DFT results

Q: What does HSE06 on r2SCAN geometries give for an O atom (bonded to 3 In and 1 Zn; 3.39 Å from the defect) at an O vacancy (charge +2; the missing O was bonded to 3 In; nearest metals In at 2.5 Å, In at 2.6 Å, In at 2.6 Å, In at 3.4 Å and In at 3.4 Å) in a-InZnO (In:Zn = 5:1) (remark: such values missed their lab check; a learned potential made the glass)?
A: The quadrupole coupling C_Q of ¹⁷O is 2.63 MHz.

Task: estimate the LAK on r2SCAN geometries result for an O atom (bonded to 3 In; 3.69 Å from the defect) at an O vacancy holding one H (charge +1; as H on metal; the missing O was bonded to 2 In, 1 Ga and 1 Zn; nearest metals Ga at 1.9 Å, Zn at 2.1 Å, In at 2.3 Å, In at 2.7 Å and In at 3.2 Å) in amorphous multicomponent oxide with In, Ga and Zn cations in a mole ratio of 3:2:1 (remark: such values missed their lab check; a learned potential made the glass).
Answer: quadrupole coupling C_Q of ¹⁷O 4.84 MHz

Q: What does LAK on r2SCAN geometries give for an O atom (bonded to 4 In; 3.99 Å from the defect) at an O vacancy holding two H (charge +2; as one H on metal and a hydroxyl; the missing O was bonded to 2 In and 1 Ga; nearest metals Ga at 1.7 Å, In at 2.3 Å, In at 2.9 Å, In at 3.3 Å and Zn at 3.4 Å) in amorphous In-Ga-Zn oxide (In:Ga:Zn = 3:1:1) (remark: such values missed their lab check; a learned potential made the glass; includes a lasting rearrangement of the glass)?
A: The quadrupole coupling C_Q of ¹⁷O is 2.78 MHz.

Q: What does HSE06 on r2SCAN geometries give for an O atom (bonded to 4 In at 2.11 to 2.42 Å) in amorphous In-Ga-Zn oxide (In:Ga:Zn = 10:1:1) (defect-free, quenched sample 6) (remark: such values missed their lab check; a learned potential made the glass)?
A: The quadrupole coupling C_Q of ¹⁷O is -2.49 MHz.

Q: What does DFT (r2SCAN) give for an O atom (bonded to 1 Ga and 3 Zn; 2.90 Å from the defect) at an O vacancy holding one H (charge +1; as H on metal; the missing O was bonded to 1 Ga and 2 Zn; nearest metals Ga at 1.7 Å, Zn at 1.9 Å, Zn at 2.1 Å, Ga at 3.2 Å and Zn at 3.2 Å) in a-GaZnO (Ga:Zn = 1:5) (remark: such values missed their lab check; a learned potential made the glass)?
A: The quadrupole coupling C_Q of ¹⁷O is -1.98 MHz and the field-gradient asymmetry η is 0.53.

Task: estimate the HSE06 on r2SCAN geometries result for an O atom (bonded to 2 Ga and 2 Zn; 2.97 Å from the defect) at an O vacancy holding one H (charge +1; as H on metal; the missing O was bonded to 2 Ga and 1 Zn; nearest metals Ga at 1.8 Å, Zn at 2.0 Å, Ga at 2.8 Å, Zn at 3.3 Å and Ga at 3.5 Å) in amorphous multicomponent oxide with In, Ga and Zn cations in a mole ratio of 1:3:2 (remark: such values missed their lab check; a learned potential made the glass; includes a lasting rearrangement of the glass).
Answer: quadrupole coupling C_Q of ¹⁷O -2.28 MHz

Task: estimate the HSE06 on r2SCAN geometries result for an O atom (bonded to 3 In and 1 Zn at 2.09 to 2.20 Å) in a-InZnO (In:Zn = 2:1) (pristine structure from quench run 6) (remark: such values missed their lab check; a learned potential made the glass).
Answer: quadrupole coupling C_Q of ¹⁷O 3.39 MHz

Q: What does DFT (r2SCAN) give for an O atom (of a hydroxyl; neighbours Ga at 2.02 Å (which has 5 O), Ga at 2.04 Å (5 O); H at 0.967 Å; 0.97 Å from the defect) at interstitial H (charge -1; as a hydroxyl; nearest metals Ga at 2.4 Å, Ga at 2.5 Å, Ga at 2.9 Å, Ga at 3.0 Å and Ga at 3.2 Å) in a-GaZnO (Ga:Zn = 5:1) (remark: such values missed their lab check; a learned potential made the glass; metals trap two of the electrons; includes a lasting rearrangement of the glass)?
A: The quadrupole coupling C_Q of ¹⁷O is -7.24 MHz and the field-gradient asymmetry η is 0.17.

Task: estimate the DFT (r2SCAN) result for an O atom (bonded to 2 In and 2 Zn; 3.16 Å from the defect) at interstitial H (charge -1; as a hydroxyl; nearest metals Zn at 2.5 Å, Zn at 2.6 Å, Zn at 2.7 Å, Zn at 2.8 Å and Zn at 2.9 Å) in a-InZnO (In:Zn = 1:2) (remark: such values missed their lab check; a learned potential made the glass; it may ionize in a larger cell; metals trap two of the electrons, and in HSE06 such forms are almost never as stable as charge +1; includes a lasting rearrangement of the glass; the sign means little, as η is near 1).
Answer: quadrupole coupling C_Q of ¹⁷O -3.14 MHz and field-gradient asymmetry η 0.95

Q: What does DFT (r2SCAN) give for an O atom (bonded to 4 In at 2.04 to 2.32 Å) in amorphous In-Ga oxide (In:Ga = 3:1) (defect-free, quenched sample 8) (remark: such values missed their lab check; a learned potential made the glass)?
A: The quadrupole coupling C_Q of ¹⁷O is -3.29 MHz and the field-gradient asymmetry η is 0.37.

Task: estimate the LAK on r2SCAN geometries result for an O atom (bonded to 1 In and 2 Ga; 3.16 Å from the defect) (the higher in coupling of 2 such) at interstitial H (charge +1; as a hydroxyl; nearest metals Ga at 2.5 Å, In at 2.9 Å, In at 2.9 Å, Ga at 3.0 Å and Ga at 3.2 Å) in a-InGaO (In:Ga = 1:2) (remark: such values missed their lab check; a learned potential made the glass; the structure isn't a minimum in HSE06).
Answer: quadrupole coupling C_Q of ¹⁷O 4.72 MHz

Q: What does LAK on r2SCAN geometries give for an O atom (neighbours Ga at 1.81 Å (which has 4 O), Zn at 1.87 Å (3 O), Zn at 1.93 Å (4 O); 3.08 Å from the defect) at an O vacancy (charge +2; the missing O was bonded to 3 Ga; nearest metals Ga at 1.8 Å, Ga at 2.2 Å, Ga at 2.5 Å, Zn at 2.9 Å and Zn at 3.8 Å) in a-GaZnO (Ga:Zn = 1:1) (remark: such values missed their lab check; a learned potential made the glass; includes a lasting rearrangement of the glass)?
A: The quadrupole coupling C_Q of ¹⁷O is 4.88 MHz and the field-gradient asymmetry η is 0.67.